{"formula": "MnPt5", "sg": "Cmmm", "case": "+1% (010) biaxial strain", "xc": "DFT (PBEsol)", "density of states N(E) averaged over approximately EF ± 0.2 eV [states/eV per atom]": 1.064, "spin polarisation near the Fermi level [%]": 22.43, "largest atomic spin magnetic moment [Bohr magnetons]": 3.734, "elastic strain energy [meV per atom]": 2.852, "mean biaxial stress (tension positive) [GPa]": 3.001}
{"formula": "LaRhNiGa2", "sg": "I-4m2", "case": "with the lattice vectors of SrRhNiGa2", "xc": "rVV10", "density of states N(E) averaged over approximately EF ± 0.2 eV [states/eV per atom]": 0.717}
{"formula": "ScZr3N", "sg": "Pm-3m", "xc": "OFR2", "density of states N(E) averaged over approximately EF ± 0.2 eV [states/eV per atom]": 0.922}
{"formula": "tantalum dioxide", "sg": "P-3m1", "xc": "r²SCAN+D3(BJ)", "density of states N(E) averaged over approximately EF ± 0.2 eV [states/eV per atom]": 0.711, "Fermi-surface average of vF [10⁵ m/s]": 3.074}
{"formula": "Zr3N2", "sg": "R-3m", "case": "pressure: 3 GPa", "xc": "SCAN+rVV10", "remark": "doubtful: the average over energy may be far from the value at the Fermi level itself, and can even change the other way", "density of states N(E) averaged over approximately EF ± 0.2 eV [states/eV per atom]": 0.437}
{"formula": "LaIrGe3", "sg": "I4mm", "xc": "DFT (PBEsol)", "density of states N(E) averaged over approximately EF ± 0.2 eV [states/eV per atom]": 0.296}
{"formula": "CdLaYAl", "sg": "F-43m", "xc": "HISS", "density of states N(E) averaged over approximately EF ± 0.2 eV [states/eV per atom]": 0.537, "Fermi-surface average of vF [10⁵ m/s]": 4.571, "GH [GPa]": 36.47, "VRH Young's modulus [GPa]": 90.44, "elastic modulus C11 [GPa]": 84.00, "elastic modulus C12 [GPa]": 44.93}
{"formula": "MgAg2Sn", "sg": "P4/mmm", "xc": "rev-vdW-DF2", "density of states N(E) averaged over approximately EF ± 0.2 eV [states/eV per atom]": 0.309}
{"formula": "WAl", "sg": "Fd-3m", "xc": "vdW-DF2", "density of states N(E) averaged over approximately EF ± 0.2 eV [states/eV per atom]": 0.315, "Fermi-surface average of vF [10⁵ m/s]": 4.471}
{"formula": "TiNiPd2", "sg": "P4/mmm", "xc": "HSE06 hybrid DFT", "density of states N(E) averaged over approximately EF ± 0.2 eV [states/eV per atom]": 0.285, "Fermi-surface average of vF [10⁵ m/s]": 3.129, "GH [GPa]": 97.99, "VRH Young's modulus [GPa]": 252.9, "elastic modulus C11 [GPa]": 301.6, "elastic modulus C12 [GPa]": 153.3}
{"formula": "VCr2", "sg": "Fd-3m", "xc": "MS2", "density of states N(E) averaged over approximately EF ± 0.2 eV [states/eV per atom]": 1.207}
{"formula": "Co2TaSi2", "sg": "I4/mmm", "xc": "r2SCAN meta-GGA", "density of states N(E) averaged over approximately EF ± 0.2 eV [states/eV per atom]": 0.412, "intraband plasma frequency ωp (isotropic average) [eV]": 4.720, "basal-plane Drude plasma energy ħω_p [eV]": 3.954, "ωp ∥ c [eV]": 5.963, "direction-averaged ρλ [10⁻¹⁶ Ω m²]": 11.92, "basal-plane ρλ [10⁻¹⁶ Ω m²]": 16.09}
{"formula": "ZrTiZn2Si4", "sg": "P4mm", "xc": "r²SCAN+SOC", "density of states N(E) averaged over approximately EF ± 0.2 eV [states/eV per atom]": 0.302}
{"formula": "Au2Br3Cl", "sg": "Pm", "xc": "r²SCAN+rVV10", "density of states N(E) averaged over approximately EF ± 0.2 eV [states/eV per atom]": 0.738}
{"formula": "Ta8Al", "sg": "I4/mmm", "case": "+1% (001) biaxial strain", "xc": "BEEF-vdW", "density of states N(E) averaged over approximately EF ± 0.2 eV [states/eV per atom]": 1.085, "elastic strain energy [meV per atom]": 2.159, "mean biaxial stress (tension positive) [GPa]": 1.748}
{"formula": "YZr2N3", "sg": "I4/mmm", "case": "+0.5% (001) biaxial strain", "xc": "DFT (PBEsol)", "density of states N(E) averaged over approximately EF ± 0.2 eV [states/eV per atom]": 0.270, "elastic strain energy [meV per atom]": 1.047, "mean biaxial stress (tension positive) [GPa]": 2.671}
{"formula": "MgAgZn2", "sg": "P4/mmm", "case": "with the lattice vectors of MgPdZn2", "xc": "DFT (PBEsol)", "density of states N(E) averaged over approximately EF ± 0.2 eV [states/eV per atom]": 0.283, "Fermi-surface average of vF [10⁵ m/s]": 11.55, "intraband plasma frequency ωp (isotropic average) [eV]": 8.920, "basal-plane Drude plasma energy ħω_p [eV]": 9.130, "ωp ∥ c [eV]": 8.485, "direction-averaged ρλ [10⁻¹⁶ Ω m²]": 8.124}
{"formula": "NbWVC3", "sg": "Cm", "xc": "WC", "density of states N(E) averaged over approximately EF ± 0.2 eV [states/eV per atom]": 0.639}
{"formula": "Mg3Ir2PdIn3", "sg": "P-62m", "xc": "MS-PBEl", "density of states N(E) averaged over approximately EF ± 0.2 eV [states/eV per atom]": 0.418}
{"formula": "CuZn2Ga", "sg": "Pmm2", "xc": "r²SCAN+SOC", "density of states N(E) averaged over approximately EF ± 0.2 eV [states/eV per atom]": 0.218, "Fermi-surface average of vF [10⁵ m/s]": 10.21}
{"formula": "Ru2Co2Ni", "sg": "P2/m", "case": "-3% biaxial strain in the (001) plane, other dimensions held", "xc": "rev-vdW-DF2", "density of states N(E) averaged over approximately EF ± 0.2 eV [states/eV per atom]": 1.248, "spin polarisation near the Fermi level [%]": -25.15, "largest atomic spin magnetic moment [Bohr magnetons]": 1.648}
{"formula": "Ti4RuCu", "sg": "P4/mmm", "case": "with the lattice vectors of Ti4RuAg", "xc": "DFT (PBEsol)", "density of states N(E) averaged over approximately EF ± 0.2 eV [states/eV per atom]": 0.686, "intraband plasma frequency ωp (isotropic average) [eV]": 3.510, "basal-plane Drude plasma energy ħω_p [eV]": 3.969, "ωp ∥ c [eV]": 2.335, "direction-averaged ρλ [10⁻¹⁶ Ω m²]": 15.46, "basal-plane ρλ [10⁻¹⁶ Ω m²]": 11.74}
{"formula": "NbRu2Cu", "sg": "P4/mmm", "xc": "r2SCAN meta-GGA", "density of states N(E) averaged over approximately EF ± 0.2 eV [states/eV per atom]": 0.931, "Fermi-surface average of vF [10⁵ m/s]": 3.390, "intraband plasma frequency ωp (isotropic average) [eV]": 5.575, "basal-plane Drude plasma energy ħω_p [eV]": 5.933, "ωp ∥ c [eV]": 4.780, "direction-averaged ρλ [10⁻¹⁶ Ω m²]": 7.755}
{"formula": "PdSb2", "sg": "Pnnm", "case": "+2.4% uniaxial strain along [010], other dimensions held", "xc": "HSE06 hybrid DFT", "density of states N(E) averaged over approximately EF ± 0.2 eV [states/eV per atom]": 0.380, "elastic strain energy [meV per atom]": 7.957, "applied uniaxial stress (σ > 0 for tension) [GPa]": 4.059}
{"formula": "NiAg5", "sg": "Cmmm", "xc": "HSE06 hybrid DFT", "density of states N(E) averaged over approximately EF ± 0.2 eV [states/eV per atom]": 0.285}
{"formula": "Y2ZnIn", "sg": "Fm-3m", "case": "+1% biaxial strain in the (110) plane", "xc": "DFT (PBEsol)", "density of states N(E) averaged over approximately EF ± 0.2 eV [states/eV per atom]": 0.741, "Fermi-surface average of vF [10⁵ m/s]": 3.121, "elastic strain energy [meV per atom]": 1.998, "mean biaxial stress (tension positive) [GPa]": 1.332}
{"formula": "Sc2GaP", "sg": "Cmcm", "case": "+1% (001) biaxial strain", "xc": "DFT-LDA", "density of states N(E) averaged over approximately EF ± 0.2 eV [states/eV per atom]": 0.537, "elastic strain energy [meV per atom]": 2.115, "mean biaxial stress (tension positive) [GPa]": 1.588}
{"formula": "Hf2RuPd", "sg": "Fm-3m", "xc": "r²SCAN-L", "density of states N(E) averaged over approximately EF ± 0.2 eV [states/eV per atom]": 0.718, "Fermi-surface average of vF [10⁵ m/s]": 4.570}
{"formula": "Ba2Cd2P2O", "sg": "I4/mmm", "case": "on the lattice of Ba2Sr2P2O", "xc": "DFT (PBEsol)", "density of states N(E) averaged over approximately EF ± 0.2 eV [states/eV per atom]": 0.279}
{"formula": "Fe2Pt", "sg": "Cmmm", "xc": "vdW-DF2", "density of states N(E) averaged over approximately EF ± 0.2 eV [states/eV per atom]": 1.051, "spin polarisation near the Fermi level [%]": -62.35, "largest atomic spin magnetic moment [Bohr magnetons]": 2.780}
{"formula": "BaTiAs2", "sg": "P6_3/mmc", "case": "(0001)-plane biaxial strain: +3.6%, cell clamped out of plane", "xc": "HSE06 hybrid DFT", "density of states N(E) averaged over approximately EF ± 0.2 eV [states/eV per atom]": 0.159, "elastic strain energy [meV per atom]": 26.27, "mean biaxial stress (tension positive) [GPa]": 4.433}
{"formula": "AgAs", "sg": "P-3m1", "xc": "HSE06 hybrid DFT", "density of states N(E) averaged over approximately EF ± 0.2 eV [states/eV per atom]": 0.317, "Fermi-surface average of vF [10⁵ m/s]": 8.002}